According to r2SCAN, AuAgCa6 (#139) has a bulk elastic modulus of 26 GPa.

At the r2SCAN level, Ga3NiCa4 (#25) shows a bulk elastic modulus of 39 GPa.